GGA-PBEsol gives InAl2PAs2 (I-4m2) (at 0.5 GPa) (remark: without LO-TO splitting) a highest-frequency Γ mode without LO–TO splitting of 399 cm-1. SevenNet-l3i5 (machine-learned potential) gives Pb₂ZrHfO₆ (P4/mmm) (remark: without LO-TO splitting) a highest-frequency Γ mode without LO–TO splitting of 778 cm-1. MACE-MPA-0 (machine-learned potential) predicts that NaAu2 (Fd-3m) (remark: without LO-TO splitting) has a highest-frequency Γ mode without LO–TO splitting of 175 cm-1. SevenNet-l3i5 (machine-learned potential) gives TiPdSi (F222) (remark: without LO-TO splitting) a highest-frequency Γ mode without LO–TO splitting of 325 cm-1. MACE-MPA-0 (machine-learned potential) gives La₂Au₄AgGa (R-3m) (remark: without LO-TO splitting) a highest-frequency Γ mode without LO–TO splitting of 111 cm-1. GGA-PBE gives PtNiSi (F-43m) (remark: without LO-TO splitting) a highest-frequency Γ mode without LO–TO splitting of 268 cm-1. GGA-PBEsol predicts that CoCuAl (F-43m) (remark: without LO-TO splitting) has a highest-frequency Γ mode without LO–TO splitting of 313 cm-1. PET-MAD-S 1.6 (machine-learned potential) gives VTaSi2 (Pmmm) (remark: without LO-TO splitting) a highest-frequency Γ mode without LO–TO splitting of 429 cm-1. PET-MAD-S 1.6+D3(BJ) (machine-learned potential) gives As2S3 (C2/m) (on the lattice of As2Se3) (remark: without LO-TO splitting) a highest-frequency Γ mode without LO–TO splitting of 370 cm-1. EAM (force field) gives fluorite-type Al₂Cu (remark: without LO-TO splitting) a highest-frequency Γ mode without LO–TO splitting of 322 cm-1. SevenNet-l3i5 (machine-learned potential) gives ordered Hg₀.₅Zn₀.₅Te (P3m1) (lattice fixed to that of CdZnTe₂) (remark: without LO-TO splitting) a highest-frequency Γ mode without LO–TO splitting of 150 cm-1. GGA-PBEsol gives chalcopyrite copper aluminum diselenide (+3% equibiaxial strain in (001)) (remark: without LO-TO splitting) a highest-frequency Γ mode without LO–TO splitting of 350 cm-1.